Crystal, Symmetry, Case, Theory, Remark, Result
Cr3MoV4, Pmmm, -, LDA (VWN), -, electronic DOS in a window of about ±0.4 eV centered on the Fermi energy 0.976 states/eV per atom
Cu8Ni3Pt5, C2/m, "gold substitutional on platinum (site 1 of 3), 1 out of 15", PET-OMat-S (machine-learned potential), -, substitutional energy 0.45 eV
FPb3Sr5, Fmmm, "neutral interstitial fluorine, cell size N_atoms = 36", HSE06, -, electronic DOS in a window of about ±0.4 eV centered on the Fermi energy 0.508 states/eV per atom
Sn8Ge7Si, P1, -, LDA, doubtful, electronic DOS in a window of about ±0.4 eV centered on the Fermi energy 0.103 states/eV per atom
Sc4C2SbTe, P-6m2, "neutral Te vacancy, 32-atom cell", HSE06, -, electronic DOS in a window of about ±0.4 eV centered on the Fermi energy 0.307 states/eV per atom
As2K3Na2Rb, P3m1, "(11-20) surface, 8.0 Å slab", HSE06, -, E_surf 0.31 J m⁻²
Lu2S2Te, Immm, "(010) surface, 7.8 Å film", HISS, -, theoretical lowest direct bandgap 3.129 eV
Ir2TaTi, P4/mmm, "(110) surface, 6.1 Å slab", HISS, -, electronic DOS in a window of about ±0.2 eV centered on the Fermi energy 0.638 states/eV per atom
Nb5Ta2, R-3m, "(0001) surface, 19.9 Å slab", r2SCAN, -, E_surf 2.86 J m⁻²
AsBa2GePt6, R-3m, "phosphorus substitutional on arsenic, 1 out of 4", r2SCAN, -, substitutional energy -0.84 eV
Be2HgZn3Te6, Cm, "Cl substituting for Te (site 6 of 6), 1 in 18", r2SCAN, doubtful, substitutional energy 0.83 eV
CaCoPdGe2, I-4m2, "(100) surface, 6.1 Å film", HSE06, doubtful, work function Φ 3.80 eV
BaCoSi2, Pmmn, -, HSE06, -, electronic DOS in a window of about ±0.2 eV centered on the Fermi energy 0.440 states/eV per atom
CoRuSc6, I4/mmm, -, HISS, -, electronic DOS in a window of about ±0.4 eV centered on the Fermi energy 0.450 states/eV per atom; near-EF spin polarization 75.27 %; max. atomic spin moment ms 1.612 Bohr magnetons
O6PbSnTi2, Amm2, "manganese substitutional on titanium, 1 out of 8", r2SCAN, -, theoretical maximum gap around the Fermi energy 0.996 eV; theoretical gap between the highest occupied and lowest unoccupied levels 0.996 eV
CaLa2Ni2, Cmmm, "(100) surface, 8.3 Å film", LDA, -, work function Φ 2.54 eV
Cu2InMnSe4, I-42m, "Co substituting for Mn, 1 in 4", HSE06, -, net spin magnetization integrated over the cell 14 Bohr magnetons; max. atomic spin moment ms 4.387 Bohr magnetons
MnTi2Zr, P4/mmm, "(110) surface, 4.2 Å slab", HSE06, -, theoretical VBM–CBM gap 0.00 eV
InLa12Y3, P4/mmm, "neutral missing lanthanum atom (site 4 of 5), supercell size: 32 atoms, reference: pure elements", mBEEF, doubtful: it includes the strain energy of another functional's geometry, E_f 1.76 eV
IrTa, Pmma, "antimony substitutional on tantalum (site 1 of 2), 1 out of 12", optB88-vdW, -, electronic DOS in a window of about ±0.4 eV centered on the Fermi energy 0.742 states/eV per atom
Cl6Mn2Pb, P-31m, -, PET-OMat-S (machine-learned potential), without LO-TO splitting, highest optical phonon frequency at Γ 240 cm^-1
Ca3Cd4P6Sr, Cm, -, PET-OMAD-S (machine-learned potential), -, modulus of rigidity (Hill average) 33.61 GPa; Hill Young's modulus EH 84.14 GPa; highest Γ-point phonon frequency of the simulation cell 398.1 cm^-1; alloy formation enthalpy from the C2/m parent compounds Sr2Cd2P3 and Ca2Cd2P3 -0.150 meV per atom; ν (Hill average) 0.252; polycrystalline longitudinal sound velocity 4.721 km/s
FeSi, -, "(110) film, about 14 Å thick, with Ru for the outermost Fe", HISS, -, work function Φ 5.05 eV
O8SiSn6, F-43m, "bismuth substitutional on tin, 16.7% Bi-doped", PBEsol, doubtful, net spin magnetization integrated over the cell 0.231 Bohr magnetons; max. atomic spin moment ms 0.029 Bohr magnetons